DFT results

r2SCAN+rVV10 predicts that rhombohedral P2TeS6 (R3) has a C15 of -4.7 GPa. DFT (r2SCAN) predicts that Zr2AuGa3 (Cm) has a C11 of 197 GPa, a C12 of 112 GPa, a C13 of 61.9 GPa, a C22 of 185 GPa, a C23 of 123 GPa and a C33 of 201 GPa. r2SCAN+U predicts that triclinic V2CrO6 (P-1) has a C45 of -11.5 GPa, a C46 of -5.2 GPa and a C56 of -3.4 GPa. r2SCAN+rVV10 predicts that In3Se2 (Fdd2) has a C11 of 79.5 GPa, a C12 of 34.4 GPa, a C13 of 20.2 GPa, a C22 of 63.9 GPa, a C23 of 29.6 GPa and a C33 of 59.4 GPa. DFT (r2SCAN) gives Sr5Ga4 (C2/m) a C44 of 23.9 GPa, a C55 of 18.5 GPa, a C66 of 22.9 GPa, a C15 of -4.0 GPa, a C25 of 5.2 GPa and a C35 of -14.0 GPa. DFT (r2SCAN) predicts that monoclinic AgSrBa4 (P21/m) (remark: elastically unstable) has a C46 of 3.6 GPa. DFT (r2SCAN) predicts that monoclinic CuBi2SbO6 (P21/c) has a C44 of 54.8 GPa, a C55 of 53.5 GPa, a C66 of 20.4 GPa, a C15 of 3.1 GPa, a C25 of 5.7 GPa and a C35 of 36.9 GPa. DFT (r2SCAN) gives orthorhombic Au3Y4Ge (Pmm2) a C11 of 116 GPa, a C12 of 80.9 GPa, a C13 of 51.3 GPa, a C22 of 126 GPa, a C23 of 74.8 GPa and a C33 of 143 GPa.